1. aminated (001) surface of monoclinic HfO₂ with bridging NH₂ and OH densities of 3.8 and 3.8 nm⁻², respectively, reaction O-H* + HfCl4 → O-HfCl3* + HCl, 1.06 nm² periodic slab, gas held at 10 Pa: transition-state theory on HSE06-D3(BJ)//r²SCAN+rVV10 (remark: r2SCAN+rVV10 missed its lab check on sticking probabilities; the slab has a lower form) log10(net TOF / s⁻¹) at 150 °C, without competing reactions 0.0, log10(net TOF / s⁻¹) at 250 °C, without competing reactions 2.4, log10(net TOF / s⁻¹) at 350 °C, without competing reactions 3.8, log10(net TOF / s⁻¹) at 450 °C, without competing reactions 4.0